When BeMgCdSSe2 (Pmm2, No. 25) (superlattice period 1 + 1) is calculated with mBJ (remark: doubtful), the directional harmonic mean hole mass ⟨1/m_h*⟩⁻¹ is 0.715 m_e.
We ran DFT (PBEsol) on KAgBr2 (P4/mmm, No. 123) (superlattice period 1 + 1) (remark: doubtful) and found that its directional harmonic mean hole mass ⟨1/m_h*⟩⁻¹ is 0.674 m_e.
We ran DFT (PBEsol) on Zn4TeSSe2 (I-4, No. 82) (superlattice period 1 + 1) and found that its directional harmonic mean hole mass ⟨1/m_h*⟩⁻¹ is 0.249 m_e.
We ran DFT (PBEsol) on BaSrMg2O8 (C2, No. 5) (superlattice period 1 + 1) and found that its directional harmonic mean hole mass ⟨1/m_h*⟩⁻¹ is 2.039 m_e.
We ran DFT (r2SCAN) on Ba4SbBiO (I4mm, No. 107) and found that its directional harmonic mean hole mass ⟨1/m_h*⟩⁻¹ is 0.278 m_e.
When Li2TaNbFe2Sn2 (Pmn2_1, No. 31) (superlattice period 2 + 2) is calculated with DFT-LDA (remark: doubtful), the directional harmonic mean hole mass ⟨1/m_h*⟩⁻¹ is 0.908 m_e.
When RbKNb2O6 (Amm2, No. 38) (superlattice period 2 + 2) is calculated with DFT (PBEsol) (remark: doubtful), the directional harmonic mean hole mass ⟨1/m_h*⟩⁻¹ is 1.593 m_e.
We ran vdW-DF3-opt2 on NaLiTa2O6 (R3) (1 + 1 superlattice) and found that its directional harmonic mean hole mass ⟨1/m_h*⟩⁻¹ is 2.563 m_e.
When BaSrOTe (Pma2, No. 28) (superlattice period 2 + 2) is calculated with GAM, the directional harmonic mean hole mass ⟨1/m_h*⟩⁻¹ is 0.783 m_e.
We ran rev-vdW-DF2 on Sn2Ge2SSe3 (Pm, No. 6) (superlattice period 4 + 4) and found that its directional harmonic mean hole mass ⟨1/m_h*⟩⁻¹ is 0.240 m_e.
We ran hybrid DFT (HSE06) on ordered Hf0.5Zr0.5O2 (Pm, No. 6) (superlattice period 3 + 3) (remark: doubtful) and found that its directional harmonic mean hole mass ⟨1/m_h*⟩⁻¹ is 2.693 m_e.
We ran DFT (r2SCAN) on MgCdHg2Se4 (Pmm2, No. 25) and found that its directional harmonic mean hole mass ⟨1/m_h*⟩⁻¹ is 0.169 m_e.
We ran DFT (r2SCAN) on Cu2AlGaO4 (P-6m2, No. 187) (superlattice period 2 + 2) (remark: doubtful: two programs disagree under PBEsol) and found that its directional harmonic mean hole mass ⟨1/m_h*⟩⁻¹ is 3.184 m_e.
We ran DFT (r2SCAN) on KRbCu2C4 (P4/mmm) (1 + 1 superlattice) and found that its directional harmonic mean hole mass ⟨1/m_h*⟩⁻¹ is 1.005 m_e.
When ScSeF (P4/nmm) is calculated with mBJ, the directional harmonic mean hole mass ⟨1/m_h*⟩⁻¹ is 0.519 m_e.
When LiHg2InSe2S2 (P-4, No. 81) (superlattice period 2 + 2) is calculated with DFT (r2SCAN), the directional harmonic mean hole mass ⟨1/m_h*⟩⁻¹ is 0.343 m_e.